Calculated properties

We ran r2SCAN meta-GGA on Zr<sub>6</sub>IrGa<sub>2</sub> (P-62m, #189) and found that its 4d orbital population per Zr atom (occupied states) is 3.0, its barycentre of the filled part of the Zr 4d band referenced to the Fermi energy is -1.58 eV, its 5d orbital population per Ir atom (occupied states) is 7.9, its barycentre of the filled part of the Ir 5d band referenced to the Fermi energy is -3.48 eV, its 4s orbital population per Ga atom (occupied states) is 1.2 and its barycentre of the filled part of the Ga 4s band referenced to the Fermi energy is -6.32 eV.